Computed values

1. clean InP(110), Si atom (bonded to 2 N and 2 C) of intact adsorbed SiMe2(NMe2)2, coverage 0.68 per nm²: PBEsol ΔSCF on r2SCAN+rVV10 geometries (remark: its lab check passed, but had no case like this) Si 2p3/2 core-level binding energy (CLBE, from the surface's pre-adsorption vacuum level, aligned to one measured peak) 106.17 eV
2. NH2/NH-terminated β-Si3N4(0001) (6.0 NH2/nm², 6.0 NH/nm²), etch step (*N)2(*NH)HfF + HF(g) → (*N)2HfF2···*NH2 (HF adding across the Hf-N back bond (to *NH); Hf in place of the reacting Si atom; the site also has a dative bond to *NH), 1.50 nm² cell: r2SCAN+rVV10 change in zero-point energy from the adsorbed reactant to the transition state 0.02 eV, zero-point energy difference, transition state minus isolated reactants 0.06 eV, ΔZPE_ads (before reaction) 0.04 eV, zero-point energy difference, product minus isolated reactants 0.16 eV
3. amorphous indium-zinc oxide (1:3 In:Zn), Zn atom (bonded to 4 O; 2.52 Å from the defect) at an O vacancy (charge +2; the missing O was bonded to 1 In and 3 Zn; nearest metals Zn at 2.4 Å, In at 2.4 Å, Zn at 2.5 Å, Zn at 2.7 Å and Zn at 2.9 Å): r²SCAN (remark: not checked against measurements; a learned potential made the glass; without the cell's charged background, about 0.2 eV higher per unit of positive charge; with the core hole its sign may differ) initial-state Zn 1s core-level shift (CLS) from the mean Zn binding energy in the defect-free film 0.17 eV, initial-state ΔBE(Zn 1s) vs. the same atom without the defect 0.37 eV
4. pristine Mo(110) slab, band of the antisymmetric C-H stretch of CH3 bonded to O (2 modes per cell) at the reacting site before the step OMe* + H* → MeOH (earlier: MeOH dissociates at a bond to H), 1.1 nm² cell: rev-vdW-DF2 (remark: such values missed their lab check in r2SCAN+rVV10) intensity-weighted mean harmonic frequency 3010 cm^-1
5. amorphous mixed oxide of indium, gallium and zinc in the atomic proportions 1:4:1, Ga atom (bonded to 4 O; 3.04 Å from the defect) at an O vacancy (charge +2; the missing O was bonded to 2 Ga and 1 Zn; nearest metals Ga at 2.2 Å, Zn at 2.5 Å, Ga at 2.9 Å, Ga at 3.0 Å and Ga at 3.2 Å): r²SCAN (remark: such values missed their lab check; a learned potential made the glass; includes a lasting rearrangement of the glass) ⁷¹Ga quadrupolar coupling constant C_Q -8.7 MHz, EFG asymmetry parameter η 0.37
6. amorphous In-Zn oxide (In:Zn = 1:2), In atom (bonded to 5 O; to 6 O without the defect; 2.61 Å from the defect) at an O vacancy (charge 0; the missing O was bonded to 2 In and 2 Zn; nearest metals Zn at 2.1 Å, Zn at 2.2 Å, In at 2.3 Å, In at 2.6 Å and Zn at 3.3 Å): r²SCAN (remark: such values missed their lab check, which had only other elements; a learned potential made the glass) ¹¹⁵In NQCC (C_Q) 220 MHz, EFG asymmetry parameter η 0.29
7. amorphous InGaZnO4 with 6.9 OH per nm², band of the O-H stretch of hydrogen-bonded OH bonded to Ga and In (one mode per cell) at the reacting site before the step O-H* + O-AlCl2* → (O)2AlCl* + HCl (earlier: AlCl3 monomer binds at O-H and loses Cl as HCl), 1.2 nm² cell: GGA-PBEsol (remark: such values missed their lab check in r2SCAN+rVV10; one small patch, and a learned potential made the glass; other bonds also changed, which the equation doesn't show) band position (harmonic approximation) 3121 cm^-1
8. interstitially incorporated Ru in amorphous Y2O3, mean over cells' lowest sites: r2SCAN+rVV10 on r2SCAN geometries (remark: not checked against measurements; a learned potential made the glass) (4+/3+) charge transition level above the VBM 0.83 eV, (3+/2+) charge transition level above the VBM 1.48 eV, (2+/0) charge transition level above the VBM 2.56 eV
9. α-alumina, Mo in an interstitial position (Mo_{i}), net spin 2 μB at charge +4 and 3 μB at charge +3: HSE06 (remark: the same atoms are lower as another defect; an unsure charge correction; such values missed their lab check) E_rel (q = +4, from the q = +3 geometry) 1.12 eV, dimensionless Huang–Rhys coupling constant S for the defect relaxing in charge state +4 from its charge +3 geometry 13, ħΩ (charge +4, +4/+3 configuration coordinate) 81 meV, E_rel (q = +3, from the q = +4 geometry) 1.16 eV, dimensionless Huang–Rhys coupling constant S for the defect relaxing in charge state +3 from its charge +4 geometry 13, ħΩ (charge +3, +4/+3 configuration coordinate) 82 meV
10. SiH4 adsorbate on the Si-terminated (011) surface of PtSi (axis setting b < a < c) precovered with 15.8 Si atoms per nm², 1.58 nm² cell: optB88-vdW//rev-vdW-DF2 (remark: the same calculation in rev-vdW-DF2 missed its lab check on clean surfaces; the search may have missed a lower arrangement of the layer) binding energy to the surface (negative if bound) -0.31 eV, coverage-induced change in adsorption energy from the clean surface (positive if weaker) -0.04 eV
11. ZnO (zinc oxide), Rh dopant on a Zn site (RhZn), in its lowest form at each charge: DD-r2SCAN (remark: not checked against measurements) minimum eigenvalue of the elastic dipole tensor P(q = +1), electron chemical potential at the VBM (positive for a defect that expands the host) 2.9 eV, middle eigenvalue of the elastic dipole tensor, charge state +1, E_F at the valence band maximum (positive for lattice expansion) 10.6 eV, highest principal component of the elastic dipole tensor, P_max (charge state +1, Fermi level at the valence band maximum, positive for expansion of the host) 10.6 eV
12. LiF(100), ligand transfer F* + SiCl4 → Cl* + SiFCl3, which hands Cl to a top Li atom (originally bonded to 5 F), 1.18 nm² cell: HSE06-D3(BJ)//r2SCAN+rVV10 (remark: r2SCAN+rVV10 missed its lab check on barriers; a higher saddle may lie on the way; a lower path may exist; the saddle covers only a later part of the step; the saddle covers only part of the step) backward barrier from the adsorbed product state 1.18 eV
13. Langmuir–Hinshelwood step Ti(CH3)* + H* → Ti* + CH4* on the Si/Ti-terminated (0001) face of Ti5Si3: optB88-vdW//rev-vdW-DF2 (remark: the same calculation in rev-vdW-DF2 missed its lab check; the program warned about an electronic state; the saddle is only one stage's, and another may be higher; DFT didn't follow the whole path) barrier height from the separately adsorbed reactants 1.68 eV
14. monoclinic HfO2 (P21/c), C on O's site next to Lu on Hf's site, charge 0, spin 1/2, on the O site with 3 Hf at a mean 2.08 Å, about C1 symmetry, nucleus: O with 1 C at 1.47 Å and 3 Hf at 2.21 to 2.22 Å, 1.47 Å from the atom with the most spin: r2SCAN on HSE06 geometries ¹⁷O C_Q -7.46 MHz, spin density integrated over the atom's Voronoi cell 0.070 electrons
15. Na on free-standing pristine 1L 1H-WSe2 under +6% biaxial strain (tensile), at the transition state for passing through: r2SCAN+rVV10 deformation energy of the sheet 3.38 eV
16. beta-gallium oxide, S dopant on an O site (SO), on the O site with 3 Ga neighbours at a mean 1.91 Å, net spin 1 μB at charge +1 and 0 μB at charge 0: DD-r2SCAN (remark: one charge is never the lowest (negative U)) configuration-coordinate difference ΔQ between the q = +1 and q = 0 equilibrium geometries 2.86 amu^½ Å, largest single-atom relaxation between charge states +1 and 0 0.23 Å
17. the reaction Cu(acac)2(g) + 2/3 NH3(g) → Cu(s) + 2 CH3CCH(g) + 2 CH2CO(g) + 1/3 N2(g) + 2 H2O(g), acac: acetylacetonate: r2SCAN+rVV10//rev-vdW-DF2 (remark: this method missed its lab check, putting depositions too far uphill) ΔE_elec of reaction 6.78 eV, reaction free energy at 200 °C with each gas at 1 bar 2.59 eV, reaction free energy at 300 °C with each gas at 1 bar 1.81 eV, reaction free energy at 400 °C with each gas at 1 bar 1.05 eV
18. (0001) surface of InN, hydrogen-terminated away from the reaction site, reaction CH3* + H* → CH4(g) (recombinative desorption) at two neighbouring top atoms (In-CH3 and In-H), H on three top atoms in four, 1.30 nm² cell: RPBE//r2SCAN+rVV10 (remark: not checked against measurements; its electronic state is in doubt) ΔE_rxn (adsorbed products, before desorption) 0.00 eV, desorption energy of the gaseous product -0.12 eV
19. single Fe atom on freestanding graphene with a H-terminated four-atom hole (one C and its three neighbours), one H on each of 6 rim atoms: rev-vdW-DF2 on r2SCAN+rVV10 geometries (remark: the same calculation in r2SCAN+rVV10 missed its lab check) energy of the transition state for crossing the sheet, with the free atom as zero -1.40 eV, relative energy of the pass-through transition state (zero: adatom on pristine sheet) -0.86 eV
20. zircon (ZrSiO4), P dopant on a Si site (PSi), charge -2, spin 1/2, about C1 symmetry, nucleus: Zr with 8 O at 2.10 to 2.34 Å, 3.1 Å from the atom with the most spin: PBEsol on HSE06 geometries (remark: this charge is never the stable one; the isotropic part is numerically unsure by about 3 MHz; the isotropic part lacks core polarization) isotropic component of the ⁹¹Zr hyperfine tensor 12.8 MHz
21. reaction RuCp2(g) + chd(g) → Ru(s) + C6H6(g) + 2 CpH(g), chd: 1,3-cyclohexadiene: rev-vdW-DF2 (remark: this method missed its lab check, putting depositions too far uphill) ΔE_elec of reaction -0.13 eV
22. amorphous In-Ga oxide (In:Ga = 2:1), O atom (bonded to 3 In; 3.72 Å from the defect) at interstitial H (charge -1; as H on metal; nearest metals Ga at 1.5 Å, In at 2.5 Å, Ga at 2.6 Å, Ga at 3.1 Å and In at 3.4 Å): r²SCAN (remark: not checked against measurements; a learned potential made the glass; usually not the lowest form at this charge; includes a lasting rearrangement of the glass; without the cell's charged background, about 0.2 eV higher per unit of positive charge; with the core hole its sign may differ) initial-state O 1s core-level shift (CLS) from the mean O binding energy in the defect-free film -0.47 eV, initial-state ΔBE(O 1s) vs. the same atom without the defect -0.19 eV
23. the gas-phase ion-pair formation e⁻ + BMe3(PMe3) → BMe2(PMe3)⁺ + CH3⁻ + e⁻: ωB97M-V//ωB97X-D3(BJ) (remark: not checked against measurements) thermochemical threshold E_th(0 K) 8.33 eV
24. hydroxylated α-cristobalite SiO2(101) (single silanols, 4.9 OH/nm²), reaction O-SiMe(OMe)2* + H2O → O-SiMe(OH)(OMe)* + MeOH (co-reactant's ligand exchange; following O-H* + SiMe(OMe)3 → O-SiMe(OMe)2* + MeOH; the grafted Si is bonded to one O of the surface), 1.63 nm² cell: transition-state theory on HSE06-D3(BJ)//r2SCAN+rVV10 with a CCSD(T) cluster correction (remark: r2SCAN+rVV10 missed its lab check on barriers; a higher saddle may lie on the way) base-10 log of the elementary-step rate constant, in s⁻¹, from the adsorbed initial state at 300 °C -0.5, base-10 log of the elementary-step rate constant, in s⁻¹, from the adsorbed initial state at 400 °C 1.2